First-principles data

With HSE12s, we obtain for HfNbInC (P-3m1, No. 164) a density of states within about 0.2 eV of the Fermi energy of 0.215 states/eV per atom.

Calculations on the (100) surface of SrPdAl3 (I4mm, No. 107) (8.7 Å thin film) with DFT-r2SCAN (remark: doubtful) yield a density of states within about 0.2 eV of the Fermi energy of 0.458 states/eV per atom.

Calculations on CeO (Fm-3m, No. 225) with r²SCAN-L yield an average volume per atom of 15.5 Å³ per atom.

Calculations on Al substituting for Cu in CuMoO4-III (P-1) (1 in 4) with DFT-PBEsol (remark: not the ground state) yield a density of states within about 0.4 eV of the Fermi energy of 0.254 states/eV per atom, a spin polarization near the Fermi level of -56.84 %, a total spin magnetic moment of the cell of 2 μB and a maximum spin magnetic moment on a single atom of 0.459 μB.

Calculations on the (101) surface of Fe4Rh5Cu (P4/mmm, No. 123) (5.8 Å thin film) with PET-OMat-S (machine-learned potential) yield a γ_surf of 2.23 J/m².

With SOGGA, we obtain for a V_Mg[0] center (site 2 of 3) in Mg5Pt3 (P-1, No. 2) (32 atoms/cell) a density of states within about 0.4 eV of the Fermi energy of 0.346 states/eV per atom.

Calculations on a Mg_Si center in orthorhombic SiSe2 (1 of 12 replaced) with r²SCAN+rVV10 (remark: doubtful: it includes the strain energy of another functional's geometry) yield a substitutional energy of 0.89 eV.

With DFT (LDA), we obtain for CaMgZn2Al (I-4m2, No. 119) a density of states within about 0.2 eV of the Fermi energy of 0.519 states/eV per atom.

Calculations on Zr4Pd3PtGe4 (Pm, No. 6) with WC (remark: doubtful: it includes the strain energy of another functional's geometry) yield a ZrPtGe–ZrPdGe mixing energy (Pnma endmembers as reference) of -3.095 meV atom⁻¹.

Calculations on InAl4P5 (I-4) with DFT-PBEsol yield a second-order elastic constant C13 of 63.62 GPa, a second-order elastic constant C33 of 121.3 GPa, a second-order elastic constant C44 of 55.86 GPa, a ν (Hill average) of 0.280, an empirical Vickers hardness estimate of 6.455 GPa and a v_L (polycrystal) of 6.892 km/s.

With DFT (LDA), we obtain for a neutral Mo vacancy (site 1 of 4) in Mo4SSe2Te5 (P3m1) (36-atom cell, from the pure elements) (remark: doubtful: it includes the strain energy of another functional's geometry) a ΔE_f of 3.60 eV.

Calculations on a neutral Te interstitial in Mo4S4Se3Te (Cm) (24-atom cell, from the pure elements) with MS-PBEl (remark: doubtful: it includes the strain energy of another functional's geometry) yield a ΔE_f of 3.29 eV.

With HISS, we obtain for the (10-10) surface of Pt3Bi4Te2 (P31m, No. 157) (18.3 Å thin film) a calculated E_gap of 0.00 eV.

With optB86b-vdW, we obtain for a Vac_Ta[0] center (next to 1 Au, 3 Ta and 12 V) in Ta3V8Au (P3m1, No. 156) (36 atoms/cell) a density of states within about 0.4 eV of the Fermi energy of 1.122 states/eV per atom.

With r²SCAN+D3(BJ), we obtain for BaMgPdZn (R3m, No. 160) a density of states within about 0.4 eV of the Fermi energy of 0.529 states/eV per atom.

With mBEEF, we obtain for Sc2NiPtSe7 (Imma) (remark: doubtful: it includes the strain energy of another functional's geometry) a ΔH_f of -0.86 eV atom⁻¹.

With HISS, we obtain for the (001) surface of TlAt (Fm-3m) (14.0 Å film) (remark: doubtful: it includes the strain energy of another functional's geometry) a γ_surf of 0.08 J/m².

With DFT-HSE06, we obtain for the (0001) surface of Lu2O3 (R-3c, No. 167) (4.9 Å thin film) a γ_surf of 1.54 J/m².

Calculations on a Ti_Al[0] center in Ti2Al (P6_3/mmc, No. 194) (36 atoms/cell) with DFT (LDA) yield a density of states within about 0.4 eV of the Fermi energy of 1.124 states/eV per atom.

With DFT-r2SCAN, we obtain for Fe3Sn (Fm-3m, No. 225) a ΔH_f of 0.13 eV atom⁻¹.

Calculations on Mg4LaCePtCu (Amm2, No. 38) with DFT-HSE06 yield a calculated E_gap of 0.00 eV.

Calculations on Ca3Ir2Zn3 (Cmcm, No. 63) with HISS yield a density of states within about 0.4 eV of the Fermi energy of 0.299 states/eV per atom.

Calculations on a Ca_Sr center (next to 12 Rh and 6 Zn) in Sr2Rh5Zn5 (Pmmm, No. 47) (1 of 4 replaced) with DFT-r2SCAN yield a substitutional energy of -0.06 eV.

With r²SCAN+rVV10, we obtain for a V_Sr[0] center in Sr3Ni4Ge4 (I-43m, No. 217) (33-atom cell, μ_i = μ_i(pure element)) a ΔE_f of 2.28 eV.

With DFT-r2SCAN, we obtain for the (100) surface of Mg2Zn3S4Se (I-4m2, No. 119) (7.8 Å thin film) a conduction band minimum below the vacuum level of 3.27 eV.

With DFT-r2SCAN, we obtain for the (11-20) surface of ZrNbAlC (P-6m2) (6.3 Å film) a γ_surf of 2.28 J/m².

Calculations on a 2D form of ZrS2 (R-3m, No. 166) (thickness of 4 layers) with HSE06+D3 yield a conduction band minimum below the vacuum level of 5.24 eV.

With DFT-PBEsol, we obtain for an Al_Ga center (site 2 of 3) in Sr2Pt3AuGa4 (C222, No. 21) (1 of 12 replaced) a substitutional energy of -0.27 eV.

With DFT (LDA), we obtain for HfTi2Mn8Zn (P3m1, No. 156) a density of states within about 0.4 eV of the Fermi energy of 1.192 states/eV per atom.

Calculations on the (100) surface of V3Si2 (P4/mbm, No. 127) (9.5 Å thin film) with MS1 yield a work function of 4.42 eV.

With DFT-HSE06, we obtain for Ag2ZnSnS2Te2 (Fmm2, No. 42) a calculated maximum bandgap in the neighbourhood of the Fermi energy of 0.321 eV and a calculated HOMO-LUMO energy gap ΔE_HL of 0.321 eV.

With DFT-HSE06, we obtain for the (311) surface of L12 Pd3Sn (Pm-3m, No. 221) (7.2 Å thin film) a work function of 4.62 eV.